Calculated properties

Formula & System & Method & Remark & Result \\
\hline
Ru(0001)-(1×1)-H with H in all fcc hollows & N atom (in C16H41HfN4, which has no bond to the surface; bonded to H, 2 C and Hf) of reacted Hf(NEt2)4 (turned into C16H41HfN4 (with H from the slab, with no bond to the surface)), coverage 0.63 × 10¹⁴ cm⁻² & r2SCAN on r2SCAN+rVV10 geometries & other products may be lower; the hole is probably overscreened in this small cell & Bader charge of N (with the core hole, counting its charge) -1.24 e; adsorbate's gain of Bader electrons with the core hole (which overstates the charge transfer) 0.34 \\
hydroxylated wurtzite ZnO(0001) (5.6 bridging OH/nm²) & N atom (bonded to 2 H and N, and to Zn of the surface; donating an H bond to O; one of 2 alike) of intact adsorbed N2H4, coverage 0.92 × 10¹⁴ cm⁻² & r2SCAN on r2SCAN+rVV10 geometries & the slab has an unscreened polarization field; a bond of the surface opens & Bader charge of N (ground state) -0.88 e; Bader charge of N (with the core hole, counting its charge) -0.94 e; adsorbate's gain of Bader electrons with the core hole (which overstates the charge transfer) 0.30; range of the initial-state N 1s shifts over the like atoms (highest less lowest) 0.14 eV \\